Simulation summary

Within HSE06 on r2SCAN geometries, an H atom (neighbours Ga at 1.53 Å (which has 3 O), In at 2.28 Å (4 O); nearest O at 2.52 and 2.67 Å) at an O vacancy holding one H (charge -1; as H on metal; the missing O was bonded to 1 In, 1 Ga and 1 Zn; nearest metals In at 1.9 Å, Ga at 2.1 Å, Zn at 2.1 Å, Ga at 2.8 Å and Ga at 3.2 Å) in amorphous InGaZnO4 (remark: such values missed their lab check, which had only other elements; a learned potential made the glass; it may ionize in a larger cell; metals trap two of the electrons, and in HSE06 such forms are almost never as stable as charge +1) is found to have a quadrupole coupling C_Q of ²H of 0.087 MHz and a field-gradient asymmetry η of 0.01.